Calculated properties

PW91 gives a (010) surface slab of InGaAlAs3 (thickness ≈ 10 Å, indexed as {100} in the underlying tetragonal cell) a valence band maximum below the vacuum level of 5.01 eV.
DFT (LDA) gives the cotunnite-type PbF2 (010) surface (t_film = 5.8 Å) a valence band maximum below the vacuum level of 6.36 eV.
DFT (LDA) gives the GeSi2N4 (010) surface (P2_1/m, #11) (t_film = 7.5 Å) a valence band maximum below the vacuum level of 6.11 eV.
DFT (PBEsol) gives the YSc2InN4 (100) surface (I-4m2, #119) (t_film = 11.6 Å) a valence band maximum below the vacuum level of 3.77 eV.
DFT (PBEsol) predicts that the InAlO3 (100) surface (C2/m, #12) (t_film = 18.9 Å) has a valence band maximum below the vacuum level of 6.71 eV.
TPSS gives the LiInO2 (110) surface (I4_1/amd, #141) (t_film = 6.1 Å) a valence band maximum below the vacuum level of 5.44 eV.
DFT (PBE) predicts that a 2D slab of Sn2ZrPtS4Se4 has a valence band maximum below the vacuum level of 5.86 eV.
DFT (r2SCAN) gives the MgZn2Se3 (11-20) surface (P3m1, #156) (t_film = 4.1 Å) a valence band maximum below the vacuum level of 6.18 eV.
DFT (LDA) gives a sheet of PbZnSeTe (R3m) (2 layers) (remark: doubtful) a valence band maximum below the vacuum level of 5.56 eV.
hybrid DFT (HSE06) gives the ZnO (11-20) surface (t_film = 9.9 Å) a valence band maximum below the vacuum level of 7.24 eV. Experiment gives ZnO (P63mc) an ionisation energy of 7.82 eV (photoemission threshold).
DFT (PBEsol) gives the LiF (110) surface (t_film = 4.3 Å) a valence band maximum below the vacuum level of 6.85 eV. When LiF (Fm-3m) is measured, the ionisation energy is 12 eV (photoemission threshold, Eg + Ea).
DFT (PBE) predicts that the (110) surface of anatase-type ZrO2 (I41/amd) (5.7 Å film) has a valence band maximum below the vacuum level of 6.66 eV.
HSEsol gives a 2D slab of Bi3SbTe6 (Cm, #8) (N = 2 layers) a valence band maximum below the vacuum level of 5.23 eV.
DFT (r2SCAN) gives the BaAgAs (11-20) surface (P6_3/mmc, #194) (t_film = 11.4 Å) a valence band maximum below the vacuum level of 3.55 eV.
HSE06@PBE gives the (100) surface of MgZnF4 (Cmmm) (10.1 Å film) a valence band maximum below the vacuum level of 10.67 eV.
WC gives a 2D slab of GaTe a valence band maximum below the vacuum level of 5.27 eV.